First-principles data

MACE-MPA-0 (machine-learned potential) gives monoclinic ZrHfTi2Cr2N6 in C2 a bulk elastic modulus of 220 GPa.
PBE+D3(BJ) gives a 2D form of monoclinic As2Se3 in C2/m (2 ML) an electron affinity of 4.39 eV.
PBE+D4 predicts that the (10-11) surface plane of rhombohedral AgAu4 in R-3m (5.0 Å thick layer) has a DOS within ~0.2 eV of EF of 0.322 states/eV per atom.
WC gives the (010) surface plane of lautite (CuAsS) (3.8 Å thick layer) a DOS within ~0.2 eV of EF of 0.161 states/eV per atom.
DFT (PBE) gives orthorhombic CoFe3B2 in Fmm2 a magnetization M of 1.06 μ_B/atom.
DFT (PBEsol) predicts that the (111) surface of L12 Fe3Ni in Pm-3m (8.0 Å film) has a vacuum work function of 5.03 eV.
r2SCAN meta-GGA gives a (111)-oriented film of Sc (around 8 angstroms thick, outermost scandium swapped out for zirconium) a DOS within ~0.2 eV of EF of 2.371 states/eV per atom.
DFT (PBE) gives the point defect Vac_Ga^{×} (site 2 of 2) in defect chalcopyrite Ga2ZnTe4 (35-atom supercell, referenced to the pure elements) a ΔEf of 2.02 eV.
rSCAN predicts that B substituting for C (site 4 of 4) in Si3C2 in R3m (25% B) has a DOS within ~0.4 eV of EF of 0.203 states/eV per atom.
DFT (PBEsol) predicts that MnCoPdNi in Pmm2 has a polycrystalline longitudinal sound velocity of 5.609 km s⁻¹, a transverse elastic wave velocity in the polycrystal of 2.961 km s⁻¹ and a ΘD (elastic) of 428.1 K.
r²SCAN+rVV10 predicts that the (010) surface of Hf4CN in Cmmm (15.2 Å film) has a DOS within ~0.2 eV of EF of 0.561 states/eV per atom.
WC predicts that a 2D form of FeS has a vacuum work function of 4.76 eV.
DFT (PBE) gives the (11-20) surface plane of hexagonal Bi2AuAgBa2 in P-6m2 (10.0 Å thick layer) a nearest-neighbor distance averaged over all atoms of 3.023 Å, a slab thickness between the outermost nuclei of 7.962 Å and a shortest interatomic contact of 2.779 Å.
MACE-MPA-0 (machine-learned potential) predicts that the point defect Cd_Mg (next to 1 S and 3 Se) in trigonal Mg3SSeTe in P3m1 (1 of 12 replaced) has a substitution energy E_sub of 1.37 eV.
r²SCAN+rVV10 gives monoclinic WNb3S3Se4Te in Cm a DOS within ~0.4 eV of EF of 0.522 states/eV per atom.
DFT (PBE) predicts that the (100) surface of Pt3In5Ga in I-4m2 (4.5 Å film) has a nearest-neighbor distance averaged over all atoms of 2.690 Å, a slab thickness between the outermost nuclei of 2.741 Å and a shortest interatomic contact of 2.505 Å.